{"formula": "Li3Ba2NbN4", "sg": "Cc", "xc": "MPB, on r²SCAN with the gap of HSE06", "least pitch of two waveguides at 450 nm [nm]": 507}
{"formula": "Ba3Pb3TiNb4O18", "sg": "R3m", "xc": "MPB, on r²SCAN with the gap of HSE06", "least pitch of two waveguides at 450 nm [nm]": 541}
{"formula": "Be4AlAsSe4", "sg": "Cmc21", "xc": "MPB, on r²SCAN with the gap of HSE06", "least pitch of two waveguides at 450 nm [nm]": 481}